compound, symmetry, case, method, result
Co3Pt2Cu3, P4mm, under biaxial strain of -2% in the (001) plane, GGA-PBEsol, lattice constant a 3.572 Å; lattice constant c 7.445 Å; density 13.24 g/cm³; mean distance to the nearest neighbour 2.496 Å; shortest distance from Co to its first shell of neighbours 2.446 Å; longest distance from Co to its first shell of neighbours 2.679 Å
Ga2AlInAs3Sb, Pmm2, -4.5% biaxial strain in the (010) plane, GFN1-xTB (tight binding), volume 24 Å³ per atom
InGa3Te4, P3m1, -, LAK, calculated band gap 0.4 eV
TiPdAgAl, F-43m, in the TiPdAgGa lattice, SCAN, density of states within about 0.2 eV of the Fermi level 0.493 states/eV per atom; mean Fermi velocity 2.525 10⁵ m/s